Calculated properties

low-density a-InGaZnO4 (ρ = 5.24 g/cm³), In atom (bonded to 6 O; 3.84 Å from the defect) at an O vacancy holding one H (charge +1; as H on metal; the missing O was bonded to 2 In, 1 Ga and 1 Zn; nearest metals Ga at 1.8 Å, Zn at 2.0 Å, In at 2.5 Å, In at 3.1 Å and In at 3.7 Å)
functional: HSE06 on r2SCAN geometries
remark: such values missed their lab check, which had only other elements; a learned potential made the glass; the sign means little, as η is near 1
¹¹⁵In C_Q: 230 MHz